With transition-state theory on optB88-vdW//r²SCAN+rVV10, we obtain for bis(ethylbenzene)molybdenum adsorbed on a full inhibitor layer of (dimethylamino)trimethylsilane (bound by SiMe3(NMe2) + H* → SiC3H9* + C2H7N; 2.7 per nm²), less one molecule per cell, on amorphous Al₂O₃ with 7.2×10¹⁴ OH/cm² (surface cell area 1.11 nm², p = 10 Pa) (remark: not checked against measurements; crowded by its periodic images; one patch of a glass that a learned potential made; the slab has a lower form; with estimated vibrations) a log10 of the equilibrium fractional coverage by the intact molecule at 250 °C, ignoring reactions of -3.0.
With transition-state theory on optB88-vdW//r²SCAN+rVV10, we obtain for B2H6 adsorbed on amorphous SiO₂ with 4.1×10¹⁴ OH/cm² (surface cell area 1.45 nm², p = 10 Pa) (remark: not checked against measurements; one patch of a glass that a learned potential made; the slab has a lower form) a log10 of the equilibrium fractional coverage by the intact molecule at 250 °C, ignoring reactions of -6.0.
With transition-state theory on rev-vdW-DF2//r²SCAN+rVV10, we obtain for Mo(CO)6 adsorbed on a full inhibitor layer of methanethiol (bound by MeSH → CH3S* + ½ H2; 8.1 per nm²) on bare W(110) (1.48 nm² cell, gas at 10 Pa) (remark: not checked against measurements; with estimated vibrations) a log10 of the equilibrium fractional coverage by the intact molecule at 250 °C, ignoring reactions of -10.1.
With transition-state theory on HSE06-D3(BJ)//r²SCAN+rVV10, we obtain for HfI4 adsorbed on amorphous HfO₂ with 6.7×10¹⁴ OH/cm² (surface cell area 1.19 nm², p = 10 Pa) (remark: not checked against measurements; one patch of a glass that a learned potential made) a log10 of the equilibrium fractional coverage by the intact molecule at 250 °C, ignoring reactions of 0.0.